Simulation summary

Fe6PdCuAl8 (R3m)
functional: r2SCAN+DMFT at 600 K with a fixed double counting, paramagnetic
gap in the paramagnetic DMFT spectral function: 0.0 eV
largest DMFT instantaneous local moment m_inst along the spin quantisation axis: 2.06 Bohr magnetons
largest long-time local moment (z component, paramagnetic DMFT): 1.19 Bohr magnetons